Computed values

r2SCAN+rVV10 gives a cristobalite-type PON(101) slab (space group I2_12_12_1) a surface energy of 1.4 J/m².

r2SCAN gives ScNb2Se (space group P4/nmm) a shear modulus of 35.3 GPa and a Young's modulus of 88 GPa.

r2SCAN gives LiBr (space group F-43m) a relative energy of the rock-salt form of 4 meV per atom.

r2SCAN gives DyZr3N2 (space group I4/mmm) a formation energy of -1.3 eV per atom.